Calculated properties

Q: What does r2SCAN give for YCu3Ga2 (Cmmm)?
A: The mass density is 7.50 g/cm3, the E_compound − E_competing phases is -8 meV per atom, the E_coh is 4.00 eV/atom and the DOS at EF is 0.34 per eV per atom.

Task: estimate the r2SCAN result for SrPt2Ge2 (I4/mmm).
Answer: mass density 10.30 g/cm3, E_coh 4.97 eV/atom and DOS at EF 0.49 per eV per atom

Task: estimate the r2SCAN result for Li3IrSn (R3m).
Answer: mass density 6.99 g/cm3, E_coh 3.36 eV/atom and DOS at EF 0.352 per eV per atom

Q: What does r2SCAN give for cesium orthoborate (Cs3BO3) (Pbam)?
A: The mass density is 4.77 g/cm3, the E_compound − E_competing phases is 6 meV per atom and the E_coh is 4.44 eV/atom.

Q: What does r2SCAN give for AuMg2Ca (Pnma)?
A: The mass density is 5.02 g/cm3, the E_compound − E_competing phases is 5 meV per atom, the E_coh is 2.75 eV/atom and the DOS at EF is 0.30 per eV per atom.

Task: estimate the r2SCAN result for CuTi2H2 (I4/mmm).
Answer: mass density 5.33 g/cm3, E_compound − E_competing phases 55 meV per atom and DOS at EF 0.62 per eV per atom

Q: What does PBEsol give for wurtzite magnesium monosulfide?
A: The mass density is 2.08 g/cm3.
Experimentally, MgS (cubic, Fm-3m) has a density of 2.68 g/cm³ (theoretical density).

Q: What does r2SCAN give for Tl2Na2K (R-3m)?
A: The mass density is 5.43 g/cm3, the E_compound − E_competing phases is 51 meV per atom, the E_coh is 1.55 eV/atom and the DOS at EF is 0.45 per eV per atom.

Q: What does r2SCAN give for PdCu3Zn4 (Im-3m)?
A: The mass density is 8.97 g/cm3, the E_compound − E_competing phases is 17 meV per atom, the E_coh is 2.92 eV/atom and the DOS at EF is 0.28 per eV per atom.

Q: What does r2SCAN give for Au3CsTe2 (P-3m1)?
A: The mass density is 7.57 g/cm3, the E_compound − E_competing phases is 4 meV per atom and the E_coh is 3.03 eV/atom.

Q: What does r2SCAN+rVV10 give for tungsten sulfide selenide (WSeS) (P-3m1)?
A: The mass density is 8.32 g/cm3, the E_compound − E_competing phases is 18 meV per atom and the E_coh is 5.47 eV/atom.

Q: What does r2SCAN give for Sr2UN3F (P21/c) (no spin)?
A: The mass density is 6.48 g/cm3 and the E_coh is 5.38 eV/atom.

Task: estimate the r2SCAN+rVV10 result for BeLiGe (P4/nmm).
Answer: mass density 3.50 g/cm3, E_coh 3.31 eV/atom and DOS at EF 0.236 per eV per atom

Task: estimate the r2SCAN result for Ca2AsBr (R-3m).
Answer: mass density 3.44 g/cm3 and E_compound − E_competing phases 8 meV per atom

Q: What does r2SCAN give for Pt2Pd2Sr2P3 (I-4m2)?
A: The mass density is 8.50 g/cm3, the E_compound − E_competing phases is -4 meV per atom, the E_coh is 4.74 eV/atom and the DOS at EF is 0.33 per eV per atom.

Q: What does r2SCAN give for AuPd2Mg3H3 (P-3m1)?
A: The mass density is 7.41 g/cm3, the E_compound − E_competing phases is 54 meV per atom, the E_coh is 3.04 eV/atom and the DOS at EF is 0.17 per eV per atom.